Calculated properties

* VSb3Se8 (R-3m): sX-LDA magnetic moment per atom 0.17 μB per atom